First-principles data

| formula | case | theory | remark | BE(Pd 3d5/2) relative to the Fermi edge with single-line experimental calibration [eV] | Pd 3d5/2 chemical shift referenced to the substrate's own Pd 3d5/2 line [eV] | initial-state component of the Pd 3d5/2 binding energy shift with respect to the substrate line [eV] | relaxation contribution to the Pd 3d5/2 chemical shift with respect to the substrate peak [eV] |
|---|---|---|---|---|---|---|---|
| bare Pd(111) | surface Pd atom (bonded to 9 Pd, and to 2 C of the adsorbate; 0.3 Å above the adsorbate-free surface's top heavy atom) beside intact adsorbed Ru(EtCp)2, coverage 0.95 per nm² | r²SCAN ΔSCF on r²SCAN+rVV10 geometries | its lab check passed, but had no case like this; partly dissociated, with a bond stretched by over 18% | 335.65 | 0.56 | 0.19 | 0.37 |